First-principles data

formula  case  functional  remark  result
(0001)-oriented β-Si$_{3}$N$_{4}$ with surface concentrations of 6.0 × 10¹⁴ NH$_{2}$/cm² and 6.0 × 10¹⁴ NH/cm²  surface N atom (bonded to H and Si, and to Zr of the adsorbate; accepting an H bond from N; 0.1 Å above the adsorbate-free surface's top heavy atom) beside the adsorbed product of the step N-Zr(NMe2)3* + NH3 → N-Zr(NH2)(NMe2)2* + HNMe2 (earlier: Zr(NMe2)4 binds at N-H and loses NMe2 as HNMe2), coverage 0.67 × 10¹⁴ cm⁻²  r2SCAN ΔSCF on r2SCAN+rVV10 geometries  its lab check passed, but had no case like this; the product may have lower forms  binding energy E$_{b}$ of the nitrogen 1s level with respect to the vacuum level of the surface without adsorbates (calibrated to one measured line) 400.15 eV; N 1s core-level shift with respect to the substrate line -0.27 eV; initial-state contribution to the substrate-referenced nitrogen 1s binding-energy shift -0.31 eV; final-state (screening) contribution to the N 1s binding energy shift from the substrate line 0.04 eV
α-cristobalite SiO2(101) with 4.9 single silanols per nm²  N atom (in C6H19HfN4; bonded to H, N and Hf; accepting an H bond from O) of the adsorbed product of the step O-Hf(NEtMe)3* + N2H4 → O-Hf(NEtMe)2(NHNH2)* + HNEtMe (earlier: Hf(NEtMe)4 binds at O-H and loses NEtMe as HNEtMe), coverage 0.61 per nm²  r2SCAN ΔSCF on r2SCAN+rVV10 geometries  its lab check passed, but had no case like this; the product may have lower forms  binding energy E$_{b}$ of the nitrogen 1s level with respect to the vacuum level of the surface without adsorbates (calibrated to one measured line) 404.52 eV